First-principles data

VCoGe (Pnma), -2.4% biaxial strain in the (001) plane by MACE-MPA-0 (machine-learned potential) => total energy per atom referenced to zero strain 11.41 meV/atom, half-trace of the in-plane stress tensor (compression negative) -5.921 GPa
Cu2HgSnS4 (I-42m), (001)-plane biaxial strain: -3%, cell clamped out of plane by PET-OMat-S (machine-learned potential) => total energy per atom referenced to zero strain 17.92 meV/atom, half-trace of the in-plane stress tensor (compression negative) -4.737 GPa
Cu7Sn3 (C2/m), +1.5% uniaxial strain along [001] by DFT-r2SCAN (remark: doubtful: the k-mesh, or the interpolation on it, may be too coarse) => total energy per atom referenced to zero strain 0.351 meV/atom, uniaxial stress (+ tensile, − compressive) 0.199 GPa
CuGaO2 (Pna21), -2.4% biaxial strain in the (010) plane, other dimensions held by DFT-PBEsol => total energy per atom referenced to zero strain 11.22 meV/atom, half-trace of the in-plane stress tensor (compression negative) -6.405 GPa
HfS2Br2 (C2/m), (001)-plane biaxial strain: +4.5%, cell clamped out of plane by rev-vdW-DF2 (remark: doubtful: two programs disagree under rev-vdW-DF2) => total energy per atom referenced to zero strain 27.45 meV/atom
TaNbAs2 (Imm2), -2.4% biaxial strain in the (001) plane by DFT-PBEsol => total energy per atom referenced to zero strain 20.69 meV/atom, half-trace of the in-plane stress tensor (compression negative) -8.072 GPa
ZrHg2Sb (I-4m2), (001) biaxial strain, ε = -2.4% by PET-MAD-S 1.6 (machine-learned potential) => total energy per atom referenced to zero strain 10.91 meV/atom, half-trace of the in-plane stress tensor (compression negative) -3.775 GPa
Fe4CoGa5 (P4/mmm), +2% biaxial strain in the (001) plane by SevenNet-l3i5 (machine-learned potential) => total energy per atom referenced to zero strain 2.552 meV/atom, half-trace of the in-plane stress tensor (compression negative) 1.603 GPa
Hg5SSeTe3 (R3m), (0001)-plane biaxial strain: +1.6%, cell clamped out of plane by DFT-r2SCAN => total energy per atom referenced to zero strain 4.875 meV/atom, half-trace of the in-plane stress tensor (compression negative) 1.479 GPa
K2NiF4-type calcium orthogermanate, uniaxially strained by +0.5% along [110] by mBEEF => total energy per atom referenced to zero strain 0.053 meV/atom, uniaxial stress (+ tensile, − compressive) 1.529 GPa
Ba2Sr2Se3Te (Pmmm), +2% biaxial strain in the (001) plane, other dimensions held by SevenNet-0 (machine-learned potential) => total energy per atom referenced to zero strain 7.553 meV/atom, half-trace of the in-plane stress tensor (compression negative) 1.595 GPa
Yb2AgAuIn4 (Amm2), uniaxially strained by -3% along [010] by DFT-PBEsol => total energy per atom referenced to zero strain 3.642 meV/atom, uniaxial stress (+ tensile, − compressive) -1.550 GPa
Mg4TiSnO8 (P-1), -1.5% biaxial strain in the (001) plane by DFT-PBEsol => total energy per atom referenced to zero strain 4.782 meV/atom, half-trace of the in-plane stress tensor (compression negative) -3.995 GPa
Te2Se (P63mc), uniaxially strained by +3% along [0001] by r2SCAN+rVV10 => total energy per atom referenced to zero strain 1.970 meV/atom, uniaxial stress (+ tensile, − compressive) 0.692 GPa
chalcopyrite silver gallium telluride, uniaxially strained by -0.5% along [110] by DFT-PBEsol => total energy per atom referenced to zero strain 0.134 meV/atom, uniaxial stress (+ tensile, − compressive) -0.258 GPa
In3AlNAs3 (P3m1), (0001)-plane biaxial strain: +2.4%, cell clamped out of plane by TM => total energy per atom referenced to zero strain 12.00 meV/atom, half-trace of the in-plane stress tensor (compression negative) 3.421 GPa
ilmenite magnesium metatitanate, uniaxially strained by -3% along [0001] by SevenNet-l3i5+D3(BJ) (machine-learned potential) => total energy per atom referenced to zero strain 6.279 meV/atom, uniaxial stress (+ tensile, − compressive) -6.481 GPa
silver metasilicate (P212121), uniaxially strained by -1.6% along [010] by MACE-MPA-0+D3(BJ) (machine-learned potential) => total energy per atom referenced to zero strain 0.375 meV/atom, uniaxial stress (+ tensile, − compressive) -0.559 GPa
Pt4Ag3Sn (I4/mmm), (110) biaxial strain, ε = +1.2% by SG4 => total energy per atom referenced to zero strain 3.853 meV/atom, half-trace of the in-plane stress tensor (compression negative) 3.175 GPa
NbRuFeIn (F-43m), (001) biaxial strain, ε = -1.5% by LAK => total energy per atom referenced to zero strain 7.650 meV/atom, half-trace of the in-plane stress tensor (compression negative) -5.052 GPa
zircon-type lutetium orthovanadate (I41/amd), uniaxially strained by +1% along [110] by SevenNet-0 (machine-learned potential) => total energy per atom referenced to zero strain 0.331 meV/atom, uniaxial stress (+ tensile, − compressive) 0.812 GPa
PtNi4 (I4/m), (001) biaxial strain, ε = +0.8% by MEAM (force field) => total energy per atom referenced to zero strain 1.177 meV/atom, half-trace of the in-plane stress tensor (compression negative) 2.038 GPa
Ca2Al2Te5 (P-3m1), (0001) biaxial strain, ε = +0.8% by r2SCAN+D3(BJ) => total energy per atom referenced to zero strain 0.926 meV/atom, half-trace of the in-plane stress tensor (compression negative) 0.589 GPa
Sr5N2Se2 (C2/m), (001) biaxial strain, ε = -1.5% by MACE-MPA-0 (machine-learned potential) => total energy per atom referenced to zero strain 3.327 meV/atom, half-trace of the in-plane stress tensor (compression negative) -1.315 GPa